Computed values

Crystal	Space group	Theory	E_form [eV atom⁻¹]
Ba4Si23	Pm-3n	r²SCAN	-0.13